Simulation summary

RbLiWO4 in I-4, neutral Li vacancy, 28-atom cell | PBEsol | calculated widest gap near the Fermi level 5.067 eV | calculated gap between filled and empty levels 0.000 eV
trigonal TiHf2S2Se4 in P-3m1, neutral Ti-on-Hf antisite defect, 36-atom cell, from the pure elements | r2SCAN (remark: doubtful: it includes the strain energy of another functional's geometry) | formation energy 0.7 eV
SnLa, (001)-oriented film, about 13 Å thick, with Ba for the outermost La | vdW-DF3-opt1 | work function 2.8 eV
trigonal platinum ditelluride (PtTe2) in P-3m1, Zn-for-Pt substitution, 1 in 9 | r²SCAN+SOC | substitution energy 0.8 eV
Cu2CdSiS4 in I-42m, (100) surface, 5.4 Å film | HSE06 | electron affinity 4.4 eV
triclinic Ca4Sr4Ba5 in P-1, neutral Ba self-interstitial, 26-atom cell, from the pure elements | r2SCAN (remark: doubtful: the cells may differ in a second way, such as a distortion that only some of them made, so their differences needn't come from the stated change) | formation energy 0.6 eV
hexagonal AuZr2C in P6_3/mmc, neutral C-site vacancy, 32-atom cell | HSE06 | density of states within about 0.4 eV of the Fermi level 0.573 states/eV per atom
B1 titanium(IV) carbide, Ca-for-Ti substitution, 1 in 16 | r2SCAN | substitution energy 5.8 eV